Calculated properties

[PBEsol] Ga4AlP4As (space group Cm): atomic volume = 21 Å3/atom
[LDA] Hg4TeS3 (space group P-43m): atomic volume = 27 Å3/atom
[MACE-MPA-0 (machine-learned potential)] MgCd3Zn4O8 (space group P3m1): atomic volume = 14 Å3/atom
[PBE] HfGe2TiO8 (space group I-4): atomic volume = 10 Å3/atom